First-principles data

Task: estimate the B3LYP-D4/C-PCM result for the second transition state for aqueous HF2⁻ cleaving the Si-Si bond of the Si model cluster Si(SiH3)F2-SiH3 (no further explicit waters, etchant at 1 mol/L, associative path; at this point: Si-Si breaks and H transfer).
Answer: d(Si–Si) for the bond to the leaving group 2.903 Å and modulus of the imaginary frequency ω_i 121 cm^-1

Q: What does B3LYP-D4/C-PCM give for the fourth transition state in the aqueous cleavage of the Si-Si bond of Si(SiH3)2F-SiH3 (a cluster model of silicon) by NH2O⁻ (3 further explicit waters, etchant at 1 mol/L, associative path; at this point: H transfer)?
A: The d(Si–Si) for the bond to the leaving group is 4.081 Å and the modulus of the imaginary frequency ω_i is 1090 cm^-1.

Task: estimate the B3LYP-D4/C-PCM result for the first-formed intermediate of Si-Si bond scission in Si(OH)3-SiH(SiH3)2 (cluster model of silicon) by F⁻ in aqueous solution (3 further explicit waters, etchant at 1 mol/L, associative path; at this point: adduct).
Answer: d(Si–Si) for the bond to the leaving group 2.358 Å, interatomic distance between Si and F in the new bond 1.784 Å and angle between the newly formed bond and the leaving-group bond 86 deg

Q: What does B3LYP-D4/C-PCM give for the second intermediate in the aqueous cleavage of the Si-Si bond of SiH-Si at a corner of a ten-atom cage cut from silicon and capped with H, as on a (111) face (a cluster model of silicon) by OH⁻ with N(CH3)4⁺ (3 further explicit waters, etchant at 1 mol/L, its parts already together, associative path; at this point: with the bond broken and a new group on the center)?
A: The d(Si–Si) for the bond to the leaving group is 2.941 Å, the interatomic distance between Si and O in the new bond is 1.738 Å and the angle between the newly formed bond and the leaving-group bond is 172 deg.